Simulation summary

When Mn on In's site in zinc-blende InP (F-43m) (in its lowest form at each charge) is calculated with r2SCAN, the V$_{rel}$ (q = 0) is -10.2 Å3, the minimum dE_f/dε over defect orientations for biaxial tensile strain in the (001) plane, charge state 0 is 26 meV/%, the (dE_f/dε_∥)_max over orientations, (001) biaxial strain, tension positive, q = 0 is 67 meV/%, the dE_f/dε for uniaxial stress ∥ [110] (ε > 0 in tension, q = 0, min. over orientations) is 13 meV/% and the strain sensitivity of the defect formation energy under [110] uniaxial tensile stress, signed maximum over orientations (q = 0) is 33 meV/%.
When a free-standing (100) slab of antipolar orthorhombic (Pbca) ZrO$_2$ with 7 cation layers (indexed on a 10.1 × 5.3 × 5.1 Å cell, bare) is calculated with r²SCAN+rVV10 (remark: this method missed its lab check), the percentage change from bulk in the separation of cation layers 1 and 2 (labelled from the surface whose vacuum level is higher) is -1.9 %, the percentage change from bulk in the separation of cation layers 2 and 3 (labelled from the surface whose vacuum level is higher) is 12.0 % and the percentage change from bulk in the separation of cation layers 3 and 4 (labelled from the surface whose vacuum level is higher) is -0.3 %.
We ran r²SCAN+rVV10 on a free-standing (111) film of 5 cation layers cut from polar orthorhombic (Pca21) HfO2 (polar axis c, with 1 × (3 O replaced by 2 N) on each face per 45 Å² cell) (remark: not checked against measurements; the k-mesh can miss a band edge) and found that its electron affinity from the bulk CBM at the positive polar surface is 0.89 eV and its χ (bulk CBM, P⁻ surface) is 2.37 eV.
We ran optB88-vdW//rev-vdW-DF2 on OH on I-precovered Mo(321) (6.3 I/nm²) (1.11 nm² cell) (remark: the same calculation in rev-vdW-DF2 missed its lab check on clean surfaces) and found that its E$_{form}$ using H$_2$O gas and H$_2$ gas as references is -1.24 eV and its change in adsorption energy relative to the clean surface (positive = weaker binding) is 0.62 eV.
When atomic H coadsorbed with acetylacetonate on Ru(10$\bar{1}$5) (acac preadsorbed at 2.4 per nm²) (1.69 nm² cell, acac: acetylacetonate) is calculated with r²SCAN+rVV10//rev-vdW-DF2 (remark: the same calculation in rev-vdW-DF2 missed its lab check on clean surfaces), the ΔE$_f$ (vs. H$_2$(g)) is -0.62 eV.
We ran r²SCAN+rVV10 on Hf$_{0.75}$Zr$_{0.25}$O$_2$ with the monoclinic P21/c structure, Sc acceptors on 12.5% of the cation sublattice, O-site vacancies (3.12%) providing charge compensation (stress-free, one quasi-random Hf21Zr7Sc4O62 cell) (remark: not checked against measurements) and found that its relative energy with respect to the ferroelectric Pca2_1 phase is -37.8 meV per formula unit.
When interstitial O in the subsurface of Ni/Si-terminated NiSi(010) (axes b < a < c, 1.7 O atoms/nm², most stable site up to 2.15 Å deep) is calculated with r²SCAN+rVV10 on rescaled rev-vdW-DF2 geometries (remark: the same calculation in rev-vdW-DF2 missed its lab check on pure metals), the reaction energy for H$_2$O(g) → O(absorbed) + H$_2$(g) (negative if exothermic) is 1.84 eV and the energy with respect to surface-adsorbed O is 3.11 eV.
We ran r²SCAN with a full core hole on an O atom (neighbours Ga at 1.89 Å (which has 4 O), In at 2.22 Å (6 O), Zn at 2.25 Å (5 O), In at 2.46 Å (6 O), In at 2.54 Å (4 O); 3.01 Å from the defect) at an O vacancy (charge 0; the missing O was bonded to 1 In, 1 Ga and 1 Zn; nearest metals In at 1.8 Å, Ga at 2.5 Å, Zn at 2.6 Å, Zn at 2.7 Å and In at 3.3 Å) in amorphous In-Ga-Zn oxide (In:Ga:Zn = 3:2:1) (1 eV broadening, energy scale calibrated to ZnO's measured peak) (remark: not checked against measurements; a learned potential made the glass; it may ionize in a larger cell) and found that its O K-edge absorption intensity at the top of peak 1 of 4 (as a cross section) is 0.80 Mb, its O K-edge XANES peak height (absolute cross section, 2nd of 4 peaks) is 0.88 Mb, its O K-edge XANES peak cross-section (peak 3 of 4) is 0.80 Mb and its peak absorption cross section σ$_{peak}$ at the oxygen K edge (4th peak out of 4) is 0.55 Mb.
We ran r²SCAN with HSE06 band edges on interstitial Ti in InAl3P4 (P-43m) (an ordered alloy, with the pure elements as reservoirs) (remark: a lower state may be missing; not checked against measurements) and found that its E$_{form}$ (E$_F$ at midgap) is 1.32 eV and its lowest-formation-energy charge state at midgap is 1 e.
We ran PBEsol on HSE06 geometries on a complex of a Mg-for-Ga substitution and a Zn-for-Ga substitution (Mg$_{Ga}$–Zn$_{Ga}$) in wurtzite gallium mononitride (charge 0, spin 1, about Cs symmetry, nucleus: N with 3 Ga at 1.92 to 1.94 Å and 1 Zn at 2.01 Å, 3.22 Å from the atom with the most spin, mean of 2 alike) (remark: probably depends on the cell's size; not a gapped ground state in this method) and found that its a$_{iso}$(¹⁴N) is 2.17 MHz, its ¹⁴N anisotropic hyperfine constant b (A∥ = a + 2b) is 2.21 MHz and its local spin population from Voronoi analysis is 0.120 electrons.
We ran ωB97M-V/C-PCM//B3LYP-D4 on the aqueous oxidation of the Ge-H bond of GeH(SiH3)2-H (a cluster model of SiGe) by H2O2 with HF (3 further explicit waters, etchant at 1 mol/L, its parts already together, one-step oxidation) (remark: this method missed its lab check; B3LYP-D4 and ωB97M-V disagree, so the saddle may be misplaced; probably too high, as this functional overestimates saddles with a long O-O bond; ωB97M-V's barriers for Ge and SiGe are far above those from measured etch rates) and found that its overall free-energy barrier ΔG‡ (25 °C, largest climb from the reactants or any earlier minimum) is 156.2 kJ mol⁻¹ and its log10 of the reaction rate per bond in 1/s from the Eyring equation at 25 °C with the preassociated etchant complex at 1 M is -14.6.
We ran TASK on N_O + H near the interface of amorphous Al$_2$O$_3$ on amorphous InGa$_3$Zn$_2$O$_8$ (6.3 Å into the amorphous InGa3Zn2O8 from interface 1) (remark: one site in one model; a metastable level in HSE06; the glass itself may hold the carrier; includes a wider rearrangement of the stack; the same calculation in HSE06 missed its lab check) and found that its (+2/+1) charge transition level above the VBM of amorphous InGa$_3$Zn$_2$O$_8$ is 0.51 eV.